rhombohedral CuZr2N3 [R-3m] by PET-MAD, harmonic, on a structure that the potential relaxed and DFT didn't -> lowest Γ-point optical phonon frequency from a machine-learned potential (negative if imaginary) 86 cm-1, highest zone-centre mode wavenumber from an ML force field neglecting LO/TO splitting 743 cm-1, phonon ω_min over cell-doubling q (ML potential, < 0 if imaginary) 35 cm-1, MLIP minimum phonon frequency ω_min (negative if imaginary, otherwise 0) 0 cm-1, maximum phonon frequency (machine-learning potential) 745 cm-1, first moment of the normalised phonon DOS from a machine-learned potential 353 cm-1
orthorhombic NiCu4P2 [Cmcm] by PET-MAD, harmonic, on a structure that the potential relaxed and DFT didn't -> lowest Γ-point optical phonon frequency from a machine-learned potential (negative if imaginary) 62 cm-1, highest zone-centre mode wavenumber from an ML force field neglecting LO/TO splitting 324 cm-1, phonon ω_min over cell-doubling q (ML potential, < 0 if imaginary) 35 cm-1, MLIP minimum phonon frequency ω_min (negative if imaginary, otherwise 0) 0 cm-1, maximum phonon frequency (machine-learning potential) 343 cm-1, first moment of the normalised phonon DOS from a machine-learned potential 182 cm-1
triclinic Cu4(SO4)Te [P1] by PET-OMat, harmonic, on a structure that the potential relaxed and DFT didn't -> lowest Γ-point optical phonon frequency from a machine-learned potential (negative if imaginary) 38 cm-1, highest zone-centre mode wavenumber from an ML force field neglecting LO/TO splitting 1081 cm-1, phonon ω_min over cell-doubling q (ML potential, < 0 if imaginary) 18 cm-1, MLIP minimum phonon frequency ω_min (negative if imaginary, otherwise 0) 0 cm-1, maximum phonon frequency (machine-learning potential) 1094 cm-1, first moment of the normalised phonon DOS from a machine-learned potential 315 cm-1
orthorhombic YTiN [Cmm2] by PET-OMat, harmonic, on a structure that the potential relaxed and DFT didn't -> lowest Γ-point optical phonon frequency from a machine-learned potential (negative if imaginary) -172 cm-1, highest zone-centre mode wavenumber from an ML force field neglecting LO/TO splitting 617 cm-1, phonon ω_min over cell-doubling q (ML potential, < 0 if imaginary) -172 cm-1, MLIP minimum phonon frequency ω_min (negative if imaginary, otherwise 0) -172 cm-1, maximum phonon frequency (machine-learning potential) 620 cm-1
tetragonal Bi2Cu2O5 [P42/m] by PET-OMat, harmonic, on a structure that the potential relaxed and DFT didn't -> lowest Γ-point optical phonon frequency from a machine-learned potential (negative if imaginary) 59 cm-1, highest zone-centre mode wavenumber from an ML force field neglecting LO/TO splitting 504 cm-1, phonon ω_min over cell-doubling q (ML potential, < 0 if imaginary) 24 cm-1, MLIP minimum phonon frequency ω_min (negative if imaginary, otherwise 0) 0 cm-1, maximum phonon frequency (machine-learning potential) 505 cm-1, first moment of the normalised phonon DOS from a machine-learned potential 248 cm-1
rhombohedral PbMnZrO5 [R-3] by PET-OMat, harmonic, on a structure that the potential relaxed and DFT didn't -> lowest Γ-point optical phonon frequency from a machine-learned potential (negative if imaginary) 37 cm-1, highest zone-centre mode wavenumber from an ML force field neglecting LO/TO splitting 784 cm-1, phonon ω_min over cell-doubling q (ML potential, < 0 if imaginary) 23 cm-1, MLIP minimum phonon frequency ω_min (negative if imaginary, otherwise 0) 0 cm-1, maximum phonon frequency (machine-learning potential) 784 cm-1, first moment of the normalised phonon DOS from a machine-learned potential 313 cm-1
orthorhombic CaZn2O3 [Cmc21] by PET-MAD, harmonic, on a structure that the potential relaxed and DFT didn't -> lowest Γ-point optical phonon frequency from a machine-learned potential (negative if imaginary) 105 cm-1, highest zone-centre mode wavenumber from an ML force field neglecting LO/TO splitting 557 cm-1, phonon ω_min over cell-doubling q (ML potential, < 0 if imaginary) 48 cm-1, MLIP minimum phonon frequency ω_min (negative if imaginary, otherwise 0) 0 cm-1, maximum phonon frequency (machine-learning potential) 591 cm-1, first moment of the normalised phonon DOS from a machine-learned potential 308 cm-1
trigonal MgPdBi2 [P-3m1] by PET-MAD, harmonic, on a structure that the potential relaxed and DFT didn't -> lowest Γ-point optical phonon frequency from a machine-learned potential (negative if imaginary) 69 cm-1, highest zone-centre mode wavenumber from an ML force field neglecting LO/TO splitting 237 cm-1, phonon ω_min over cell-doubling q (ML potential, < 0 if imaginary) 41 cm-1, MLIP minimum phonon frequency ω_min (negative if imaginary, otherwise 0) 0 cm-1, maximum phonon frequency (machine-learning potential) 241 cm-1, first moment of the normalised phonon DOS from a machine-learned potential 108 cm-1
monoclinic BaAgC [C2/m] by PET-MAD, harmonic, on a structure that the potential relaxed and DFT didn't -> lowest Γ-point optical phonon frequency from a machine-learned potential (negative if imaginary) 8 cm-1, highest zone-centre mode wavenumber from an ML force field neglecting LO/TO splitting 1344 cm-1, phonon ω_min over cell-doubling q (ML potential, < 0 if imaginary) 4 cm-1, MLIP minimum phonon frequency ω_min (negative if imaginary, otherwise 0) 0 cm-1, maximum phonon frequency (machine-learning potential) 1417 cm-1, first moment of the normalised phonon DOS from a machine-learned potential 317 cm-1
monoclinic BaBiSbSe2 [P21/m] by PET-MAD, harmonic, on a structure that the potential relaxed and DFT didn't -> lowest Γ-point optical phonon frequency from a machine-learned potential (negative if imaginary) 8 cm-1, highest zone-centre mode wavenumber from an ML force field neglecting LO/TO splitting 177 cm-1, phonon ω_min over cell-doubling q (ML potential, < 0 if imaginary) 4 cm-1, MLIP minimum phonon frequency ω_min (negative if imaginary, otherwise 0) 0 cm-1, maximum phonon frequency (machine-learning potential) 181 cm-1, first moment of the normalised phonon DOS from a machine-learned potential 96 cm-1
cubic Ti3WN6 [Ia-3] by PET-MAD, harmonic, on a structure that the potential relaxed and DFT didn't -> lowest Γ-point optical phonon frequency from a machine-learned potential (negative if imaginary) -96 cm-1, highest zone-centre mode wavenumber from an ML force field neglecting LO/TO splitting 862 cm-1, phonon ω_min over cell-doubling q (ML potential, < 0 if imaginary) -74 cm-1, MLIP minimum phonon frequency ω_min (negative if imaginary, otherwise 0) -96 cm-1, maximum phonon frequency (machine-learning potential) 870 cm-1
monoclinic YMoSbO7 [P2/c] by PET-MAD, harmonic, on a structure that the potential relaxed and DFT didn't -> lowest Γ-point optical phonon frequency from a machine-learned potential (negative if imaginary) 20 cm-1, highest zone-centre mode wavenumber from an ML force field neglecting LO/TO splitting 925 cm-1, phonon ω_min over cell-doubling q (ML potential, < 0 if imaginary) 32 cm-1, MLIP minimum phonon frequency ω_min (negative if imaginary, otherwise 0) 0 cm-1, maximum phonon frequency (machine-learning potential) 947 cm-1, first moment of the normalised phonon DOS from a machine-learned potential 378 cm-1
orthorhombic SrSnNbN3 [Pbcn] by PET-MAD, harmonic, on a structure that the potential relaxed and DFT didn't -> lowest Γ-point optical phonon frequency from a machine-learned potential (negative if imaginary) 19 cm-1, highest zone-centre mode wavenumber from an ML force field neglecting LO/TO splitting 860 cm-1, phonon ω_min over cell-doubling q (ML potential, < 0 if imaginary) 13 cm-1, MLIP minimum phonon frequency ω_min (negative if imaginary, otherwise 0) 0 cm-1, maximum phonon frequency (machine-learning potential) 864 cm-1, first moment of the normalised phonon DOS from a machine-learned potential 310 cm-1
Al4Ge3 [P-4m2] by PET-MAD, harmonic, on a structure that the potential relaxed and DFT didn't -> lowest Γ-point optical phonon frequency from a machine-learned potential (negative if imaginary) 11 cm-1, highest zone-centre mode wavenumber from an ML force field neglecting LO/TO splitting 370 cm-1, phonon ω_min over cell-doubling q (ML potential, < 0 if imaginary) 5 cm-1, MLIP minimum phonon frequency ω_min (negative if imaginary, otherwise 0) 0 cm-1, maximum phonon frequency (machine-learning potential) 370 cm-1, first moment of the normalised phonon DOS from a machine-learned potential 199 cm-1
monoclinic SrGeO2 [P21] by PET-MAD, harmonic, on a structure that the potential relaxed and DFT didn't -> lowest Γ-point optical phonon frequency from a machine-learned potential (negative if imaginary) 23 cm-1, highest zone-centre mode wavenumber from an ML force field neglecting LO/TO splitting 795 cm-1, phonon ω_min over cell-doubling q (ML potential, < 0 if imaginary) -24 cm-1, MLIP minimum phonon frequency ω_min (negative if imaginary, otherwise 0) -24 cm-1, maximum phonon frequency (machine-learning potential) 821 cm-1
ZrGaSi2 [Cmcm] by PET-MAD, harmonic, on a structure that the potential relaxed and DFT didn't -> lowest Γ-point optical phonon frequency from a machine-learned potential (negative if imaginary) 70 cm-1, highest zone-centre mode wavenumber from an ML force field neglecting LO/TO splitting 408 cm-1, phonon ω_min over cell-doubling q (ML potential, < 0 if imaginary) 32 cm-1, MLIP minimum phonon frequency ω_min (negative if imaginary, otherwise 0) 0 cm-1, maximum phonon frequency (machine-learning potential) 419 cm-1, first moment of the normalised phonon DOS from a machine-learned potential 218 cm-1
rhombohedral Sc2Mg3Co3 [R-3m] by PET-OMat, harmonic, on a structure that the potential relaxed and DFT didn't -> lowest Γ-point optical phonon frequency from a machine-learned potential (negative if imaginary) 14 cm-1, highest zone-centre mode wavenumber from an ML force field neglecting LO/TO splitting 301 cm-1, phonon ω_min over cell-doubling q (ML potential, < 0 if imaginary) 5 cm-1, MLIP minimum phonon frequency ω_min (negative if imaginary, otherwise 0) 0 cm-1, maximum phonon frequency (machine-learning potential) 312 cm-1, first moment of the normalised phonon DOS from a machine-learned potential 182 cm-1
triclinic Ti4Te5 [P-1] by PET-OMat, harmonic, on a structure that the potential relaxed and DFT didn't -> lowest Γ-point optical phonon frequency from a machine-learned potential (negative if imaginary) 45 cm-1, highest zone-centre mode wavenumber from an ML force field neglecting LO/TO splitting 250 cm-1, phonon ω_min over cell-doubling q (ML potential, < 0 if imaginary) -15 cm-1, MLIP minimum phonon frequency ω_min (negative if imaginary, otherwise 0) -15 cm-1, maximum phonon frequency (machine-learning potential) 253 cm-1
tetragonal MoSiO5 [P4/n] by PET-MAD, harmonic, on a structure that the potential relaxed and DFT didn't -> lowest Γ-point optical phonon frequency from a machine-learned potential (negative if imaginary) 109 cm-1, highest zone-centre mode wavenumber from an ML force field neglecting LO/TO splitting 1068 cm-1, phonon ω_min over cell-doubling q (ML potential, < 0 if imaginary) 82 cm-1, MLIP minimum phonon frequency ω_min (negative if imaginary, otherwise 0) 0 cm-1, maximum phonon frequency (machine-learning potential) 1121 cm-1, first moment of the normalised phonon DOS from a machine-learned potential 459 cm-1
Ni3InP5 [Pmn21] by PET-MAD, harmonic, on a structure that the potential relaxed and DFT didn't -> lowest Γ-point optical phonon frequency from a machine-learned potential (negative if imaginary) 6 cm-1, highest zone-centre mode wavenumber from an ML force field neglecting LO/TO splitting 454 cm-1, phonon ω_min over cell-doubling q (ML potential, < 0 if imaginary) -4 cm-1, maximum phonon frequency (machine-learning potential) 461 cm-1
monoclinic InRhTiO5 [P21/c] by PET-MAD, harmonic, on a structure that the potential relaxed and DFT didn't -> lowest Γ-point optical phonon frequency from a machine-learned potential (negative if imaginary) 61 cm-1, highest zone-centre mode wavenumber from an ML force field neglecting LO/TO splitting 907 cm-1, phonon ω_min over cell-doubling q (ML potential, < 0 if imaginary) 38 cm-1, MLIP minimum phonon frequency ω_min (negative if imaginary, otherwise 0) 0 cm-1, maximum phonon frequency (machine-learning potential) 931 cm-1, first moment of the normalised phonon DOS from a machine-learned potential 366 cm-1
Sr2Gd2O5 [Pbam] by PET-OMat, harmonic, on a structure that the potential relaxed and DFT didn't -> lowest Γ-point optical phonon frequency from a machine-learned potential (negative if imaginary) 40 cm-1, highest zone-centre mode wavenumber from an ML force field neglecting LO/TO splitting 540 cm-1, phonon ω_min over cell-doubling q (ML potential, < 0 if imaginary) 24 cm-1, MLIP minimum phonon frequency ω_min (negative if imaginary, otherwise 0) 0 cm-1, maximum phonon frequency (machine-learning potential) 540 cm-1, first moment of the normalised phonon DOS from a machine-learned potential 242 cm-1
monoclinic Ni3AlSn [P2/m] by PET-MAD, harmonic, on a structure that the potential relaxed and DFT didn't -> lowest Γ-point optical phonon frequency from a machine-learned potential (negative if imaginary) 13 cm-1, highest zone-centre mode wavenumber from an ML force field neglecting LO/TO splitting 395 cm-1, phonon ω_min over cell-doubling q (ML potential, < 0 if imaginary) 6 cm-1, MLIP minimum phonon frequency ω_min (negative if imaginary, otherwise 0) 0 cm-1, maximum phonon frequency (machine-learning potential) 406 cm-1, first moment of the normalised phonon DOS from a machine-learned potential 201 cm-1
monoclinic NiInO3 [P21/c] by PET-OMat, harmonic, on a structure that the potential relaxed and DFT didn't -> lowest Γ-point optical phonon frequency from a machine-learned potential (negative if imaginary) 75 cm-1, highest zone-centre mode wavenumber from an ML force field neglecting LO/TO splitting 580 cm-1, phonon ω_min over cell-doubling q (ML potential, < 0 if imaginary) 42 cm-1, MLIP minimum phonon frequency ω_min (negative if imaginary, otherwise 0) 0 cm-1, maximum phonon frequency (machine-learning potential) 580 cm-1, first moment of the normalised phonon DOS from a machine-learned potential 306 cm-1